Computed values

According to r2SCAN+U, monoclinic Ca2MnSbO6 (space group No. 11) (calculated at 600 K) has a frequency below which heat is carried (50%) of 74 cm-1 and a frequency below which heat is carried (90%) of 352 cm-1.
According to DFT-r2SCAN, monoclinic AgInW2O8 (space group No. 13) (calculated at 600 K) has a frequency below which heat is carried (50%) of 54 cm-1 and a frequency below which heat is carried (90%) of 404 cm-1.
According to DFT-r2SCAN, Ba5Ru2O10 (space group C2221) (at 300 K) has a frequency below which heat is carried (50%) of 39 cm-1 and a frequency below which heat is carried (90%) of 389 cm-1.
At the DFT-r2SCAN level, orthorhombic YBiO3 (space group No. 62) (calculated at 600 K) shows a frequency below which heat is carried (50%) of 49 cm-1 and a frequency below which heat is carried (90%) of 188 cm-1.
At the DFT-r2SCAN level, cubic Ti8ON7 (space group No. 225) (calculated at 600 K) shows a frequency below which heat is carried (50%) of 133 cm-1 and a frequency below which heat is carried (90%) of 207 cm-1.
According to DFT-r2SCAN, hexagonal LiSrP (space group No. 194) (calculated at 300 K) has a frequency below which heat is carried (50%) of 64 cm-1 and a frequency below which heat is carried (90%) of 181 cm-1.
According to r2SCAN+rVV10, tetragonal In2TeS2 (space group No. 109) (calculated at 300 K) has a frequency below which heat is carried (50%) of 22 cm-1 and a frequency below which heat is carried (90%) of 114 cm-1.
At the DFT-r2SCAN level, double perovskite NaLa2RuO6 (calculated at 300 K) shows a frequency below which heat is carried (50%) of 47 cm-1 and a frequency below which heat is carried (90%) of 120 cm-1.